Computed values

crystal	system	functional	remark	mean effective coordination number of Ta	mean bond length of Ta [Å]	mean Bader charge of Ta [e]	mean number of cations bound to N	mean bond length of N [Å]	mean Bader charge of N [e]
unsupported (001) nanosheet comprising 6 cationic layers of orthorhombic Pca21-ZrO2	c-polar, 1×2 cell, 2 OH⁻ on the +P face and 2 H⁺ on the −P face, 1 Ta-for-Zr and 1 N-for-O per 53 Å² cell, dopants placed mid-slab	r2SCAN+rVV10	not checked against measurements	5.9	2.035	2.88	4	2.160	-1.61